| compound | space group | case | functional | out-of-plane strain normal to (001) [%] |
|---|---|---|---|---|
| AlScN₂ | I4₁/amd | +0.75% (001) biaxial strain | r2SCAN | -0.453 |